With r2SCAN, we obtain for the Zn_In defect (next to 4 As) in In6PAs3Sb2 (P-4m2) (substitution level 1/12) a lattice constant a of 4.354 Å, a lattice constant c of 18.68 Å, a mean distance from the doped site to its 4 nearest neighbours of 2.494 Å and a change in volume per atom of -2.147 %.
Calculations on a free-standing 2D crystal of copper vanadium sulfide Cu2VS4 (P-42m) (1L) with r2SCAN+D3(BJ) yield a cleavage energy of 0.39 J/m2.
With HSE06, we obtain for the (110) surface plane of V-Mo-Cr compound V2MoCr (P4/mmm) (t_film = 6.3 Å) a density of states within about 0.2 eV of the Fermi level of 0.861 states/eV per atom.
Calculations on Sr3Al3SiGeNbO14 (P3) with PBEsol (remark: doubtful) yield a hole mass (harmonic mean over directions) of 3.067 m_e.
Calculations on the I_Se defect in wurtzite MgSe (substitution level 1/36) with vdW-DF-C09 (remark: doubtful: it includes the strain energy of another functional's geometry) yield a substitution energy of 1.71 eV.
Calculations on Sr2CuGe2 (C2/m) with PBEsol yield an energy of formation of -0.50 eV/atom.
Calculations on the neutral V_C defect (next to 3 Mo and 1 Si) in MoSi2C3 (P63mc) (48-atom supercell, referenced to the pure elements) with LAK (remark: doubtful: it includes the strain energy of another functional's geometry) yield a defect formation energy of 0.77 eV.
With r2SCAN, we obtain for the Pt_Zn defect in LiNbO3-type TiZnO3 (substitution level 1/8) a substitution energy of 4.32 eV.
Calculations on Mn substituting for Fe (site 2 of 5) in Fe7CoB4 (Amm2) (1 in 21) with HSE06 yield a density of states within about 0.4 eV of the Fermi level of 0.300 states/eV per atom, a spin polarisation near the Fermi level of -19.49 %, a net spin moment of the cell of 63.1 μB and a largest spin moment on one atom of 3.422 μB.
With r2SCAN, we obtain for Ti4C3O (Pm-3m) a density of states within about 0.4 eV of the Fermi level of 0.318 states/eV per atom, a shear modulus (Hill average) of 197.9 GPa, a Young's modulus (Hill average) of 474.3 GPa, an energy of mixing from TiC and TiO in the Fm-3m structure of -111.1 meV/atom, a Poisson's ratio (Hill average) of 0.198 and a longitudinal speed of sound in a polycrystal of 10.20 km/s.
With SG4, we obtain for the potassium sodium bismuth antimonide K6Na6Bi3Sb (Cm) a computed band gap of 0.00 eV.
With r2SCAN+D3(BJ), we obtain for the Sn_In defect (next to 4 As) in In5As3S3 (Pm) (substitution level 1/15) (remark: doubtful: it includes the strain energy of another functional's geometry) a substitution energy of 1.30 eV.
With SevenNet-0 (machine-learned potential), we obtain for the Hf_Sr defect (site 3 of 3) in Sr-Ca-Zn compound Sr5CaZn6 (C2/m) (substitution level 1/15) a substitution energy of 0.48 eV.
With HSE06, we obtain for the Ti-In-Bi compound Ti5InBi2 (C2/c) a density of states within about 0.4 eV of the Fermi level of 0.593 states/eV per atom.
With HSEsol, we obtain for the (110) surface of InCu3O2 (Cmce) (9.2 Å film) an ionization energy of 5.03 eV.
Calculations on the (100) surface plane of Zn5S2Te3 (I-4m2) (t_film = 6.2 Å) with HSE12s (remark: doubtful: the cells may differ in a second way, such as a distortion that only some of them made, so their differences needn't come from the stated change) yield a computed band gap of 2.31 eV.
Calculations on the (001) surface plane of Ta-Ru compound TaRu2 (I41/amd) (t_film = 6.0 Å) with r2SCAN+SOC (remark: doubtful: it includes the strain energy of another functional's geometry) yield a surface energy of 2.93 J/m2.
Calculations on Sc4As2PSe (P4/mmm) with HSE06 yield a longitudinal speed of sound in a polycrystal of 6.348 km/s, a transverse speed of sound in a polycrystal of 3.798 km/s and an elastic Debye temperature of 462.2 K.
Calculations on Fe substituting for Te (site 1 of 5) in Ga7Te10 (R32) (1 in 20) with TASK yield a net spin moment of the cell of 2 μB and a largest spin moment on one atom of 2.752 μB.
With PBEsol, we obtain for the Sr-Ag-Pt compound Sr12AgPt3 (R-3) an energy of formation of -0.39 eV/atom.
Calculations on the (11-20) surface plane of rubidium lanthanum selenide RbLaSe2 (R-3m) (t_film = 13.2 Å) with PBEsol yield a surface energy of 0.58 J/m2.
Calculations on the (001) surface plane of Ba-Ir-In compound BaIrIn2 (Cmcm) (t_film = 4.0 Å) with HSE06 yield a density of states within about 0.2 eV of the Fermi level of 0.712 states/eV per atom.
With vdW-DF-cx, we obtain for the (100) surface plane of Ba4As2O (I4mm) (t_film = 10.1 Å) an ionization energy of 1.40 eV.
Calculations on the neutral Al_Sb defect (site 2 of 3) in Al5GaAs3Sb3 (Pm) (48-atom supercell, referenced to the pure elements) with r2SCAN+rVV10 (remark: doubtful: it includes the strain energy of another functional's geometry) yield a defect formation energy of 2.76 eV.